At the r2SCAN meta-GGA level, AlNi₁₅Fe₄ [P4/mmm, #123] shows a magnetic moment of 1.1 μB/atom. At the HSE06+D3 level, InSb₃Se₆ [R3m, #160] shows a magnetic moment of 0.0 μB/atom. According to r2SCAN meta-GGA, Mg₂Ge₃O₈ [P6₃mc, #186] has a magnetic moment of 0.0 μB/atom. According to rev-vdW-DF2, Ti2Ge [P-62m] has a magnetic moment of 0.0 μB/atom. At the r²SCAN+U+rVV10 level, InMnBr₃ [Pnma, #62] shows a magnetic moment of 0.0 μB/atom. According to r2SCAN meta-GGA, Al₂Zn₃Te₆ [C2, #5] has a magnetic moment of 0.0 μB/atom. According to r²SCAN+U, V₂Au₃O₈ [P1̄, #2] (remark: the magnetic order is undecided) has a magnetic moment of 0.1 μB/atom. According to r²SCAN+rVV10, Os₂Hf [I4₁/amd, #141] has a magnetic moment of 0.0 μB/atom. At the r²SCAN+rVV10 level, orthorhombic Ca₂Si shows a magnetic moment of 0.0 μB/atom. According to r²SCAN+rVV10, tavorite-type LiCrPO₄F (remark: the magnetic order is undecided) has a magnetic moment of 0.4 μB/atom. According to r2SCAN meta-GGA, CdGe₂O₅ [P1̄, #2] has a magnetic moment of 0.0 μB/atom. At the r²SCAN+rVV10 level, Cr2SiO4 [Fddd] shows a magnetic moment of 0.0 μB/atom. At the r2SCAN meta-GGA level, Ga₂Ni₆Tb₃ [Im3̄m, #229] (remark: 4f moments left out) shows a magnetic moment of 0.0 μB/atom. According to r2SCAN meta-GGA, tetragonal Mo₂N has a magnetic moment of 0.0 μB/atom. According to r2SCAN meta-GGA, Ga₃ZnMg₃ [C2/m, #12] has a magnetic moment of 0.0 μB/atom. According to r2SCAN meta-GGA, MoNb₂Hf [F4̄3m, #216] has a magnetic moment of 0.0 μB/atom. At the optB86b-vdW level, Pt₂Se₃ [R3̄m, #166] shows a magnetic moment of 0.0 μB/atom. According to r2SCAN meta-GGA, HfAg₃Te₄ [P4̄3m, #215] has a magnetic moment of 0.0 μB/atom. At the HSE06 hybrid DFT level, Ti₂HgO₅ [Cmcm, #63] shows a magnetic moment of 0.0 μB/atom. According to r²SCAN+rVV10, NaMgBO3 [C2/m] has a magnetic moment of 0.0 μB/atom. At the HSE06 hybrid DFT level, AgSrSF [P4/nmm, #129] shows a magnetic moment of 0.0 μB/atom. According to r2SCAN meta-GGA, Rh₆CaSi₃As [P6̄m2, #187] has a magnetic moment of 0.0 μB/atom. At the r2SCAN meta-GGA level, Co₁₉Y₅P₁₂ [P6̄2m, #189] shows a magnetic moment of 0.3 μB/atom. According to r2SCAN meta-GGA, Zr15VO32 [P1] (remark: the magnetic order is undecided) has a magnetic moment of 0.0 μB/atom. At the HSE06 hybrid DFT level, PON [I2₁2₁2₁, #24] shows a magnetic moment of 0.0 μB/atom. At the r2SCAN meta-GGA level, Nb₂LaO₆ [C2/m, #12] shows a magnetic moment of 0.0 μB/atom. According to r2SCAN meta-GGA, PbCa₂GeN₄ [Pmn2₁, #31] has a magnetic moment of 0.0 μB/atom. At the r²SCAN+rVV10 level, Zr₅Ge₂Sb₂ [Cmcm, #63] shows a magnetic moment of 0.0 μB/atom. At the r2SCAN meta-GGA level, Os₂Si₃ [Pbcn, #60] shows a magnetic moment of 0.0 μB/atom. According to r2SCAN meta-GGA, rutile-type VF₂ has a magnetic moment of 0.0 μB/atom. At the r2SCAN meta-GGA level, MnMgPF [P4/nmm, #129] shows a magnetic moment of 0.0 μB/atom. According to r2SCAN meta-GGA, Pt₂LaB [P6₂22, #180] has a magnetic moment of 0.0 μB/atom.